Calculated properties

Sc6Bi4SeS (C2)
functional: PET-MAD-S 1.6 (machine-learned potential)
softest optical mode frequency at q = 0 (negative if unstable): 56.42 cm⁻¹